{"formula": "AuBrCs4I2", "sg": "P2/m, No. 10", "case": "197Au Mössbauer effect", "xc": "r²SCAN+rVV10", "nuclear quadrupole splitting of Au [mm/s]": -0.13, "principal component of the electric field gradient at the gold site [×10²¹ V/m²]": -1.26, "Au quadrupolar asymmetry parameter η_Q": 0.05}
{"formula": "Au3Ir3La8Rh", "sg": "R-3m, No. 166", "case": "193Ir Mössbauer effect", "xc": "r²SCAN", "nuclear quadrupole splitting of Ir [mm/s]": -0.66, "principal component of the electric field gradient at the iridium site [×10²¹ V/m²]": -4.27, "Ir quadrupolar asymmetry parameter η_Q": 0.00}
{"formula": "ScAu2In", "sg": "P4/mmm", "case": "197Au Mössbauer spectrum", "xc": "r²SCAN", "nuclear quadrupole splitting of Au [mm/s]": -0.77, "principal component of the electric field gradient at the gold site [×10²¹ V/m²]": -7.28, "Au quadrupolar asymmetry parameter η_Q": 0.00}
{"formula": "IrS4Sb", "sg": "C2/m, No. 12", "case": "193Ir Mössbauer effect", "xc": "r²SCAN+rVV10", "nuclear quadrupole splitting of Ir [mm/s]": -0.89, "principal component of the electric field gradient at the iridium site [×10²¹ V/m²]": -5.11, "Ir quadrupolar asymmetry parameter η_Q": 0.92}